{"formula": "clean tungsten (110) surface", "case": "reaction C6H6N* + NH3 → aniline + NH2* at a full inhibitor layer of aniline (bound by aniline → C6H6N* + ½ H2; 2.7 per nm²), surface cell area 1.48 nm²", "xc": "optB88-vdW//r2SCAN+rVV10", "remark": "r2SCAN+rVV10 missed its lab check on layers' densities and losses", "TS energy relative to separated reactants [eV]": 0.40, "energy of the adsorbed products relative to the separated reactants [eV]": 0.32, "net reaction energy with reactants and products at infinite separation [eV]": 1.14, "by-product desorption energy [eV]": 0.82}
{"formula": "clean TiN (100) facet", "case": "reaction RuCpEt(CO)2 → Ru(C5H5)(CO)2* + Et* (RuCpEt(CO)2 = dicarbonyl(cyclopentadienyl)(ethyl)ruthenium) at a full inhibitor layer of acetylacetone (enol) (bound by Hacac → C5H7O2* + ½ H2; 3.4 per nm²), less one molecule per cell,, surface cell area 1.78 nm²", "xc": "r2SCAN+rVV10", "remark": "not checked against measurements; its electronic state is in doubt", "TS energy relative to separated reactants [eV]": 0.43, "activation barrier from the adsorbed state [eV]": 0.94, "ΔE_TS = E_TS(with inhibitor) − E_TS(without inhibitor), best site on each surface [eV]": 0.76}
{"formula": "clean ruthenium (0001) surface", "case": "reaction [C5H8N]* + Hf(NMe2)4 → NMe2* + [C5H8N]Hf(NMe2)3* (Hf(NMe2)4 = tetrakis(dimethylamido)hafnium) at a full inhibitor layer of pentanenitrile (bound by BuCN → C5H8N* + ½ H2; 2.5 per nm²), surface cell area 1.57 nm²", "xc": "optB88-vdW//r2SCAN+rVV10", "remark": "not checked against measurements; a structure isn't fully relaxed; from a constrained structure, not a true saddle", "TS energy relative to separated reactants [eV]": 1.19, "activation barrier from the adsorbed state [eV]": 2.19}
{"formula": "SiOCH, modeled as methylated amorphous SiO2 with 2.8 Si-CH3 and 1.4 OH per nm²", "case": "reaction Ru(tmm)(CO)3 → Ru(tmm)(CO)2* + CO (Ru(tmm)(CO)3 = tricarbonyl(trimethylenemethane)ruthenium) at a full inhibitor layer of bis(dimethylamino)dimethylsilane (bound by SiMe2(NMe2)2 + H* → SiC4H12N* + C2H7N; 0.7 per nm²), surface cell area 1.45 nm²", "xc": "ωB97M-V//r2SCAN+rVV10", "remark": "not checked against measurements; a spectator ligand has slipped on or left its metal; from a constrained structure, not a true saddle; one patch of a glass that a learned potential made; the constraint may raise the top; the slab may have a lower form; the true top may be higher", "TS energy relative to separated reactants [eV]": 1.59, "activation barrier from the adsorbed state [eV]": 2.22, "ΔE_TS = E_TS(with inhibitor) − E_TS(without inhibitor), best site on each surface [eV]": 0.48}
{"formula": "amorphous HfO2 with 6.7 OH/nm²", "case": "reaction O-H* + HfCpCl3 → O-Hf(C5H5)Cl2* + HCl (HfCpCl3 = trichloro(cyclopentadienyl)hafnium) at a full inhibitor layer of aniline (bound by aniline + OH* → C6H6N* + H2O; 4.2 per nm²), less one molecule per cell,, surface cell area 1.19 nm²", "xc": "r2SCAN+rVV10", "remark": "not checked against measurements; from a constrained structure, not a true saddle; one patch of a glass that a learned potential made; the true top may be higher", "TS energy relative to separated reactants [eV]": 0.29, "activation barrier from the adsorbed state [eV]": 1.07, "ΔE_TS = E_TS(with inhibitor) − E_TS(without inhibitor), best site on each surface [eV]": 1.49}
{"formula": "clean copper (111) surface", "case": "reaction [C4H9S]* + Cu(hfac)2 → hfac* + [C4H9S]Cu(hfac) (Cu(hfac)2 = bis(hexafluoroacetylacetonato)copper) at a full inhibitor layer of butanethiol (bound by BuSH → C4H9S* + ½ H2; 6.1 per nm²), less one molecule per cell,, surface cell area 1.48 nm²", "xc": "r2SCAN+rVV10", "remark": "not checked against measurements; a surface atom is drawn up, over an unknown barrier; from a constrained structure, not a true saddle", "TS energy relative to separated reactants [eV]": 1.32}